DFT results

Al_Hf in a stack of (010)-oriented m-HfO₂ between (001)-oriented TiN electrodes with an O excess of 3.7 nm⁻² (interface 1, m-HfO₂ side, 5.9 Å from the electrode's surface plane, site bonded to 7 O, 9.4×10¹³ /cm²) was studied in r²SCAN (remark: one site in one model; not checked against measurements), where its defect formation energy with EF at the electrode's Fermi level, referenced to bulk fcc Al and hcp Hf equals 2.12 eV.